DFT results

[r2SCAN] Si at the Σ17 (410)[001] symmetric tilt grain boundary in fcc Cu, one solute atom per 0.79 nm² (remark: this method missed its lab check): minimum segregation energy over all sites, relative to a substitutional site in bulk Cu (negative if bound) = -0.33 eV